First-principles data

Tl2CoGeO6 [No. 146], Si atom occupying a Tl lattice site (site 2 of 2), 1/8 substitution by DFT (r2SCAN) -> electronic density of states near the Fermi level (within about 0.4 eV) 0.063 states/eV per atom, degree of spin polarisation around EF -25.60 %, cell spin magnetic moment 11.89 μ_B, maximum spin magnetic moment on a single atom 2.613 μ_B